a 180°-twisted PtS2 bilayer with AbC CbA stacking (atomic planes listed from the bottom, A/B/C for anions and a/b/c for cations) was studied in LDA (remark: not checked against measurements), where its relative stacking energy (AbC AcB set to zero) equals 112.66 meV per unit cell and its vertical distance between the nearest atomic planes of adjacent layers equals 3.643 Å.